Formula, Symmetry, Case, Functional, Result
NiAs2, -, "(111) film, about 10 Å thick, with P for the outermost As", GGA-PBE, electronic density of states near the Fermi level (within about 0.2 eV) 0.384 states/eV per atom
Ni, -, "(1 1 0) facet, t_film = 6.2 Å", GGA-PBE, electronic density of states near the Fermi level (within about 0.2 eV) 1.803 states/eV per atom; spin polarization P close to the Fermi level -80.20 %; highest spin magnetic moment among all atomic sites 0.769 Bohr magnetons
hcp Mg, -, "(0001) facet, t_film = 20.6 Å", PBE+D3(BJ), electronic density of states near the Fermi level (within about 0.2 eV) 0.429 states/eV per atom
FeB-type SiTi, Pnma, -, PBE+D2, electronic density of states near the Fermi level (within about 0.2 eV) 0.313 states/eV per atom